DFT results

formula  symmetry  system  theory  remark  E_vac − EF [eV]
ZrNiGe (010)  Pnma  film 7.7 angstroms in thickness  DFT-LDA  -  4.5
HfZr2NbN4  R-3m  (11-20) surface, 6.4 Å film  TM  -  3.2
Zn₂Ga₂Al₃ (100)  C2/m  film 11.4 angstroms in thickness  DFT (PBEsol)  -  4.2
WNi₂ (110)  Immm  film 6.4 angstroms in thickness  HSE06 hybrid DFT  -  5.0
Au₃In₂Bi₂ (001)  C2/m  film 17.2 angstroms in thickness  HSE12s  -  4.0
Ta₂NbSiC₄ (112̄0)  P3m1  film 4.9 angstroms in thickness  DFT (PBEsol)  -  4.3
U₂Fe₂Sn (100)  P4/mbm  film 10.8 angstroms in thickness  HISS  -  3.5
CaPt₂Ga₂ (100)  I4/mmm  film 8.2 angstroms in thickness  r2SCAN+rVV10  -  3.9
Sc₂Ag₃ (110)  I4/mmm  film 4.9 angstroms in thickness  DFT (PBEsol)  -  3.9
AgInZrTe₃ (010)  P2₁/m  film 10.2 angstroms in thickness  mBEEF  -  4.9
CaNiIn₂ (001)  Cmcm  film 15.0 angstroms in thickness  DFT (PBEsol)  -  4.1
CoCuSnBi (112̄0)  P3m1  film 8.1 angstroms in thickness  DFT (PBEsol)  -  4.5
MgZr₃Co₂ (110)  P4/mmm  film 8.6 angstroms in thickness  HSE06 hybrid DFT  doubtful  3.6
Fe3Pt2  -  (001) film, about 9 Å thick ({100} on the underlying cubic axes), with Co for the outermost Fe  MVS  -  4.7
Ag₂Sn (100)  I4/mmm  film 7.3 angstroms in thickness  HISS+SOC  -  4.3
La5P4As  -  (001) film, about 11 Å thick ({110} on the underlying cubic axes), with Sc for the outermost La  r2SCAN meta-GGA  -  4.5
VW₄Si₃ (101)  I4/mcm  film 8.6 angstroms in thickness  HSE06 hybrid DFT  -  4.5
Y₂GeSb (001)  Cmcm  film 8.2 angstroms in thickness  r2SCAN meta-GGA  -  3.5
Cu₂Si (101̄0)  P6̄2m  film 21.9 angstroms in thickness  HISS  -  4.8
YPdNiIn (110)  F4̄3m  film 7.0 angstroms in thickness  DFT (PBEsol)  -  3.7
Mn₅Ir (101̄0)  P6̄2m  film 7.6 angstroms in thickness  DFT-LDA  -  4.2
Y₂Cu₂Ga (010)  C2/c  film 10.8 angstroms in thickness  r2SCAN+SOC  -  3.4
Nb₃W₂Mo₄ (101̄0)  P3̄m1  film 7.8 angstroms in thickness  HSE06 hybrid DFT  -  3.9
MoIr (110)  P4/mmm  film 3.9 angstroms in thickness  r2SCAN+SOC  -  4.6
IrPt₃ (100)  P4/nmm  film 6.9 angstroms in thickness  DFT (PBEsol)  -  5.1
ScTiNi2  P4/mmm  (110) surface, 8.5 Å film  DFT (PBEsol)  -  3.7
Mn₃Co₅Ni₂ (110)  P4/mmm  film 5.2 angstroms in thickness  HSE06 hybrid DFT  not the ground state  4.1
Sr₂Ca₆Ir (111)  Fm3̄m  film 19.5 angstroms in thickness  HSE06 hybrid DFT  -  2.7
NbPt₄Pd₂ (110)  C2/m  film 10.7 angstroms in thickness  optPBE-vdW  -  5.3
K2NiF4-type Sr₂VO₄ (100)  -  film 5.7 angstroms in thickness  HSE12s  doubtful  3.5
Ca₃YHf₂As₆ (010)  C2/m  film 11.9 angstroms in thickness  r2SCAN meta-GGA  -  4.7
Ca4Pt3  R-3m  (0001) surface, 7.9 Å film  MS-B86bl  -  2.3